Simulation summary

Compound  Space group  Theory  Remark  Mixing enthalpy with respect to Cmcm Sc2ZnN and Cmcm In2ZnN [meV atom⁻¹]
ScIn3Zn2N2  Amm2  r²SCAN  doubtful: the cell and its end members may not have kept one structure  -69.18